Formula	Space group	Case	Functional	Remark	Result
Ag3Cu3Sn2	#6	ε_[100] = +3%, uniaxial	r2SCAN meta-GGA	doubtful: the k-mesh, or the interpolation on it, may be too coarse	density of states within about 0.2 eV of the Fermi energy 0.259 states/eV per atom
Pt3SSe5	P3m1	-2% biaxial strain in the (0001) plane	rVV10	-	density of states within about 0.2 eV of the Fermi energy 0.209 states/eV per atom
Ge2Si	#139	-	DFT (PBE)	-	density of states within about 0.2 eV of the Fermi energy 0.437 states/eV per atom; average band velocity magnitude at EF 11.19 10⁵ m/s; total energy with respect to the Pm structure 387.5 meV/atom
ordered GaAs0.5Sb0.5	#160	-	DFT (PBEsol)	-	density of states within about 0.2 eV of the Fermi energy 0.029 states/eV per atom
perovskite Ti3AlC	-	-	DFT (PBEsol)	-	density of states within about 0.2 eV of the Fermi energy 0.582 states/eV per atom
Ru2AsS	#25	pressurized to 15 GPa	DFT (PBE)	-	density of states within about 0.2 eV of the Fermi energy 0.514 states/eV per atom; average band velocity magnitude at EF 3.872 10⁵ m/s
MoGa7	Fm-3m	-	DFT (PBE)	-	density of states within about 0.2 eV of the Fermi energy 0.708 states/eV per atom
GaHg	#198	-	DFT (PBE)	-	density of states within about 0.2 eV of the Fermi energy 0.449 states/eV per atom